## tetragonal PbSnSe2 in No. 99
DFT (LDA) results
volume: 26 Å³ per atom